Calculated properties

Q: What does GGA-PBEsol give for a (10-10) slab of ScInF6 (space group R-3, #148) (film thickness 8.1 Å) (remark: doubtful: the cells may differ in a second way, such as a distortion that only some of them made, so their differences needn't come from the stated change)?
A: The surface energy is 0.76 J m⁻².

Task: estimate the GGA-PBEsol result for a sheet of Zr2VSe6.
Answer: theoretical VBM–CBM gap 0.00 eV